Simulation summary

crystal & symmetry & case & theory & result \\
\hline
Hf2CuAuZn8 & Immm & - & r2SCAN meta-GGA & density of states N(E) averaged over approximately EF ± 0.4 eV 0.341 states/eV per atom; formation energy referenced to the P6/mmm phases of HfAuZn4 and HfCuZn4 2.577 meV atom⁻¹ \\
MoTe2 & - & substitutional Al on the Mo site in a sheet, 11.1% Al & r2SCAN meta-GGA & thickness excluding van der Waals radii 3.726 angstrom; average distance from the dopant site to its 6 nearest neighbors 2.775 angstrom; relative change in area per atom 1.891 % \\
Rh2ZnGe & Fm-3m & - & HSE12s & theoretical energy band gap 0.00 eV \\
wolframite-type MgMoO4 & P2/c & substitutional Sb on the Mo site, 1 in 4 & mTASK & total spin magnetic moment of the cell 1.002 μ_B; maximum spin magnetic moment on a single atom 0.342 μ_B \\